Calculated properties

## TiTa2Si6 (space group C222), (001) surface, 13.1 Å film
PBEsol results
surface formation energy: 2.63 J/m2

## GaAl2P2As (space group P3m1)
r2SCAN results
calculated E_g: 1.72 eV

## Pb3Sn2SSe4 (space group R3m), (11-20)-oriented surface, 8.5 Å film
r2SCAN results
surface formation energy: 0.22 J/m2

## rocksalt MgS (space group Fm-3m), (0 0 1)-oriented surface, 10.4 Å film
HSE06@PBE results
calculated E_g: 3.96 eV